cubic Sr-Bi compound Sr₄Bi₃ (space group I-43d, no. 220) by r²SCAN -> mass density 6.17 g/cc, formation energy ΔE_cp relative to the most competing phases 25 meV atom⁻¹, cohesive energy 3.09 eV atom⁻¹, total DOS at the Fermi energy 0.82 per eV per atom
monoclinic La-Mg-Ni compound La₃Mg₃Ni₂ (space group C2/m, no. 12) by r²SCAN -> mass density 4.99 g/cc, formation energy ΔE_cp relative to the most competing phases 22 meV atom⁻¹, cohesive energy 3.47 eV atom⁻¹, total DOS at the Fermi energy 0.72 per eV per atom
cubic Ni-Al compound NiAl₂ (space group Fm-3m, no. 225) by r²SCAN -> mass density 4.17 g/cc, formation energy ΔE_cp relative to the most competing phases 89 meV atom⁻¹, cohesive energy 4.39 eV atom⁻¹, total DOS at the Fermi energy 0.42 per eV per atom
tetragonal Sc-Zr-In compound ScZr₂In (space group P4/mmm, no. 123) by r2SCAN+rVV10 -> mass density 6.40 g/cc, formation energy ΔE_cp relative to the most competing phases 40 meV atom⁻¹, cohesive energy 5.00 eV atom⁻¹, total DOS at the Fermi energy 0.89 per eV per atom
monoclinic Zn₂NiTeO₆ (space group C2/c, no. 15) by r2SCAN+U -> mass density 6.32 g/cc, formation energy ΔE_cp relative to the most competing phases 46 meV atom⁻¹
Sc10NS13 (space group Pm), no spin by r²SCAN -> mass density 3.25 g/cc, cohesive energy 5.60 eV atom⁻¹, total DOS at the Fermi energy 0.116 per eV per atom
tetragonal potassium cadmium antimonide KCdSb (space group P4/nmm, no. 129) by r2SCAN+rVV10 -> mass density 4.82 g/cc, formation energy ΔE_cp relative to the most competing phases 6 meV atom⁻¹, cohesive energy 2.19 eV atom⁻¹
pyrochlore La₂Hf₂O₇ (space group Fd-3m, no. 227) by r²SCAN -> mass density 7.93 g/cc, formation energy ΔE_cp relative to the most competing phases -70 meV atom⁻¹, cohesive energy 7.53 eV atom⁻¹ [measured: density = 7.84 g/cm³ (pyrochlore)]
rhombohedral Sb₃Se₂ (space group R-3m, no. 166) by r2SCAN+rVV10 -> mass density 6.27 g/cc, formation energy ΔE_cp relative to the most competing phases 68 meV atom⁻¹, cohesive energy 2.88 eV atom⁻¹, total DOS at the Fermi energy 0.58 per eV per atom
orthorhombic Ge₃Se₄ (space group P2₁2₁2₁, no. 19) by r2SCAN+rVV10 -> mass density 4.89 g/cc, formation energy ΔE_cp relative to the most competing phases 85 meV atom⁻¹, cohesive energy 3.47 eV atom⁻¹
hexagonal strontium tungsten nitride Sr₃WN₃ (space group P6₃/m, no. 176) by r²SCAN -> mass density 5.56 g/cc, formation energy ΔE_cp relative to the most competing phases 39 meV atom⁻¹, cohesive energy 4.94 eV atom⁻¹, total DOS at the Fermi energy 0.12 per eV per atom
ZnSnBiSb (space group R3m) by r2SCAN+rVV10 -> mass density 6.58 g/cc, formation energy ΔE_cp relative to the most competing phases 84 meV atom⁻¹, cohesive energy 2.58 eV atom⁻¹, total DOS at the Fermi energy 0.15 per eV per atom
RbDy2Ag3Te5 (space group Cmcm) by r²SCAN -> mass density 6.71 g/cc, formation energy ΔE_cp relative to the most competing phases -17 meV atom⁻¹
tetragonal Ti-Co compound Ti₃Co₂ (space group P4/mmm, no. 123) by r²SCAN -> mass density 6.17 g/cc, formation energy ΔE_cp relative to the most competing phases 16 meV atom⁻¹, cohesive energy 5.01 eV atom⁻¹, total DOS at the Fermi energy 0.71 per eV per atom
monoclinic Cs₁₂Pb₁₁AlBr₂₄Cl₁₂ (space group Cm, no. 8) by HSEsol -> mass density 4.80 g/cc, formation energy ΔE_cp relative to the most competing phases 52 meV atom⁻¹
CuScSe2 (space group C2/m) by r2SCAN+rVV10 -> mass density 5.42 g/cc, formation energy ΔE_cp relative to the most competing phases -3 meV atom⁻¹, cohesive energy 4.73 eV atom⁻¹ [measured: CuScSe2 (trigonal, P-3): density = 5.39 g/cm³ (X-ray)]
paracostibite CoSbS by r2SCAN+rVV10 -> mass density 7.08 g/cc, formation energy ΔE_cp relative to the most competing phases -25 meV atom⁻¹, cohesive energy 4.00 eV atom⁻¹ [measured: density = 6.97 g/cm³ (pararammelsbergite type, 298 K, ordered, X-ray density)]
orthorhombic Hf-Ir compound Hf₂₀Ir₁₁ (space group Amm2, no. 38), no spin by r²SCAN -> mass density 15.76 g/cc, cohesive energy 7.39 eV atom⁻¹, total DOS at the Fermi energy 0.843 per eV per atom
orthorhombic dysprosium manganese oxide DyMn₂O₅ (space group Pbam, no. 55) by r2SCAN+U -> mass density 6.70 g/cc, formation energy ΔE_cp relative to the most competing phases -50 meV atom⁻¹ [measured: density = 6.6 g/cm³ (X-ray)]
monoclinic Cu₂ZnSiSe₂S₂ (space group C2, no. 5) by r2SCAN+rVV10 -> mass density 4.79 g/cc, formation energy ΔE_cp relative to the most competing phases 10 meV atom⁻¹, cohesive energy 3.86 eV atom⁻¹
tetragonal manganese aluminum germanide Mn₆AlGe (space group P4/mmm, no. 123) by r²SCAN -> mass density 6.37 g/cc, formation energy ΔE_cp relative to the most competing phases 4 meV atom⁻¹, cohesive energy 3.52 eV atom⁻¹, total DOS at the Fermi energy 0.47 per eV per atom
orthorhombic silver cadmium indium sulfide AgCd₂InS₄ (space group Pmn2₁, no. 31) by r2SCAN+rVV10 -> mass density 4.85 g/cc, formation energy ΔE_cp relative to the most competing phases 4 meV atom⁻¹, cohesive energy 3.27 eV atom⁻¹
ZrGeTe3 (space group Pnma) by r²SCAN -> mass density 5.41 g/cc, formation energy ΔE_cp relative to the most competing phases 44 meV atom⁻¹, cohesive energy 3.91 eV atom⁻¹
tetragonal ScAsS (space group P4/nmm, no. 129) by r²SCAN -> mass density 4.63 g/cc, formation energy ΔE_cp relative to the most competing phases 57 meV atom⁻¹, cohesive energy 4.79 eV atom⁻¹, total DOS at the Fermi energy 0.05 per eV per atom
monoclinic Cu₂CdGeSe₃S (space group Cm, no. 8) by r²SCAN -> mass density 5.43 g/cc, formation energy ΔE_cp relative to the most competing phases 9 meV atom⁻¹, cohesive energy 3.35 eV atom⁻¹
monoclinic aluminum vanadium oxide Al₂VO₅ (space group C2/c, no. 15) by r²SCAN -> mass density 4.18 g/cc, formation energy ΔE_cp relative to the most competing phases 47 meV atom⁻¹, cohesive energy 6.27 eV atom⁻¹
monoclinic zinc titanium niobium oxide ZnTiNb₂O₈ (space group Cm, no. 8) by r²SCAN -> mass density 5.26 g/cc, formation energy ΔE_cp relative to the most competing phases 37 meV atom⁻¹, cohesive energy 6.26 eV atom⁻¹
zinc-blende AlP (space group F-43m), no spin by r²SCAN -> mass density 2.34 g/cc, cohesive energy 4.23 eV atom⁻¹ [measured: AlP (F-43m): cohesive energy = 4.26 eV per atom (bulk 3D crystal); AlP (zincblende, F-43m): density = 2.42 g/cm³ (298 K)]
orthorhombic barium magnesium oxide BaMg₂O₃ (space group Immm, no. 71), no spin by r²SCAN -> mass density 4.90 g/cc, cohesive energy 5.19 eV atom⁻¹
trigonal vanadium chromium aluminum carbide VCrAlC (space group P-3m1, no. 164) by r²SCAN -> mass density 5.08 g/cc, formation energy ΔE_cp relative to the most competing phases 75 meV atom⁻¹, cohesive energy 5.19 eV atom⁻¹, total DOS at the Fermi energy 0.66 per eV per atom
C15 CaPt2 (space group Fd-3m) by r²SCAN -> mass density 12.76 g/cc, formation energy ΔE_cp relative to the most competing phases -99 meV atom⁻¹, cohesive energy 5.51 eV atom⁻¹, total DOS at the Fermi energy 0.68 per eV per atom
orthorhombic Tb-Mg-Ni compound TbMgNi (space group Cmcm, no. 63) by r²SCAN -> mass density 6.33 g/cc, formation energy ΔE_cp relative to the most competing phases -10 meV atom⁻¹, total DOS at the Fermi energy 0.64 per eV per atom